DFT results

r2SCAN run on (213̄1)-oriented Hf6 Pt1 Sb2 surface (space group #189) finished: surface energy = 1.84 J/m2
r2SCAN run on (100)-oriented Cu1 Na3 O12 Ta4 surface (space group #137) finished: surface energy = 1.12 J/m2
r2SCAN run on (213̄0)-oriented Al3 Ni1 Si2 Y3 surface (space group #189), nonmagnetic calculation finished: surface energy = 1.36 J/m2
r2SCAN run on (0001)-oriented Al1 Cu1 S7 Si2 Sr1 surface (space group #144) (remark: may be polar) finished: surface energy = 0.58 J/m2
r2SCAN run on CuAl2SiBS7 (space group P31), (0001) surface finished: surface energy = 0.26 J/m2
r2SCAN run on (150)-oriented Be2 Ni2 Ru1 Th1 surface (space group #65), nonmagnetic calculation finished: surface energy = 2.21 J/m2
r2SCAN run on (001)-oriented Al1 Hf6 Ni1 Sb1 surface (space group #108), nonmagnetic calculation finished: surface energy = 1.50 J/m2
r2SCAN run on Zr3P (space group I-4), (301) surface finished: surface energy = 1.86 J/m2
r2SCAN run on (010)-oriented Ga3 Hf2 Lu2 N3 Ti2 surface (space group #36) finished: surface energy = 1.60 J/m2
r2SCAN run on (100)-oriented Cu1 Na7 O24 Sb4 Ta4 surface (space group #81) finished: surface energy = 1.23 J/m2
r2SCAN run on (102)-oriented Er2 Ir1 Ru1 surface (space group #123) finished: surface energy = 1.83 J/m2
r2SCAN run on ZrCo2Si2 (space group I4/mmm), (105) surface, no spin finished: surface energy = 2.30 J/m2
r2SCAN run on Li2SrHfO4 (space group I-42m), (001) surface finished: surface energy = 0.80 J/m2
r2SCAN run on In4GaN5 (space group P21), (001) surface finished: surface energy = 1.58 J/m2
r2SCAN run on MnFeCoPt (space group F-43m), (211) surface finished: surface energy = 2.23 J/m2
r2SCAN run on Hf6NiGaSb (space group P-6), (21-30) surface, no spin finished: surface energy = 1.95 J/m2
r2SCAN run on (011̄8)-oriented C2 Ta2 Zr1 surface (space group #166) finished: surface energy = 2.60 J/m2
r2SCAN run on (001)-oriented As2 In1 Y2 surface (space group #129) finished: surface energy = 0.26 J/m2
r2SCAN run on (101̄2)-oriented B1 Hf2 Sb1 surface (space group #194) finished: surface energy = 1.73 J/m2
r2SCAN run on Lu2Zr4Ga3N3 (space group Cmcm), (310) surface finished: surface energy = 1.54 J/m2
r2SCAN run on Ta2CoB3 (space group P6/mmm), (30-31) surface, no spin finished: surface energy = 3.02 J/m2
r2SCAN run on (311)-oriented La1 O6 Sc1 Si1 Sr1 surface (space group #216) finished: surface energy = 1.37 J/m2
r2SCAN run on (0001)-oriented Al1 Ba1 Cu1 S7 Si2 surface (space group #144) (remark: perhaps lowered by a distortion) finished: surface energy = 0.49 J/m2
r2SCAN run on (011̄3)-oriented N1 V4 surface (space group #152) finished: surface energy = 2.26 J/m2